[rev-vdW-DF2//r2SCAN+rVV10] Ru(10-10) with 1.1 F per nm² on its terrace, etch step *RuF4 + *F → RuF5(g) (the Ru is an adatom, and takes F from the terrace), 0.92 nm² cell (remark: not checked against measurements; its electronic state is in doubt; r2SCAN+rVV10's magnetism here may be an artefact): reaction energy (to the adsorbed product in its lowest form found) = 0.36 eV
[optB88-vdW//rev-vdW-DF2] the reaction SiFI2* → SiFI* + I* on Co/Si-terminated CoSi2(110) (remark: not checked against measurements): reaction energy (each species adsorbed separately) = -0.13 eV
[HSE06-D3(BJ)//r2SCAN+rVV10] otherwise hydrogen-covered InN(0001) surface, reaction OH* + H* → H2O(g) (recombinative desorption) at two neighbouring top atoms (In-OH and In-H), 3/4 ML H, 1.30 nm² supercell (remark: not checked against measurements; a structure isn't fully relaxed; its electronic state is in doubt; the surface rearranged as it relaxed): reaction energy (to the adsorbed products, before desorption) = 0.42 eV, desorption energy of the gaseous product = 0.95 eV
[rev-vdW-DF2] the reaction CH3C(C)CH3* → CH3C(C)CH2* + H* on Al/Ru-terminated RuAl(110) (remark: not checked against measurements): reaction energy (each species adsorbed separately) = -0.29 eV